Formula & Space group & Functional & Remark & Net moment [μB/atom] \\
\hline
Hf2Re3N2 & I4/mmm & r²SCAN & - & 0.00 \\
tetragonal Y$_{2}$RhH$_{2}$ & No. 139 & GGA-PBEsol & - & 0.00 \\
cubic Li$_{2}$PtSb & No. 216 & GGA-PBEsol & - & 0.00 \\
cubic Hf$_{3}$Pt$_{3}$Sb$_{4}$ & No. 220 & r²SCAN & - & 0.00 \\
tetragonal SrZn(SeCN)$_{4}$ & No. 120 & r²SCAN & - & 0.00 \\
Cs3PtF & Pm-3m & r2SCAN+rVV10 & - & 0.00 \\
tetragonal Pa$_{3}$In$_{4}$ & No. 127 & r²SCAN & the magnetic order is undecided & 0.28 \\
cubic Li$_{3}$MgSn$_{4}$ & No. 229 & r²SCAN & - & 0.00 \\